Calculated properties

rVV10 gives molybdenite (molybdenum(IV) sulfide) [#194] a calculated largest energy gap near the Fermi level of 0.827 eV and a calculated HOMO-LUMO gap of 0.827 eV.
B3LYP gives a neutral antimony interstitial (Sb<sub>i</sub>) in B<sub>4</sub>P<sub>3</sub>Sb [#38] (64-atom simulation cell) (remark: doubtful: a label or description may not fit the structure that was computed) a calculated largest energy gap near the Fermi level of 0.978 eV.